Calculated properties

Formula	Case	Method	Length of the C-H bond being cleaved [angstrom]	C-H Mayer bond order (breaking bond)	Bond-forming O···H distance [angstrom]	MBO(O···H) for the bond being formed
transition state of the gas-phase abstraction Rh(EtCp)(CO)2 + O → Rh(cyclo[C(CH2CH2)CHCHCHCH])(CO)2 + OH	via the spin-triplet route	ωB97X-D3(BJ)	1.33	0.52	1.16	0.54